Calculated properties

HSE06+D3(BJ) run on 2H-SiC (space group P63mc) finished: calculated lowest direct bandgap = 5.083 eV; vs measured: SiC (3C, F-43m): smallest direct gap 6.0 eV (298 K)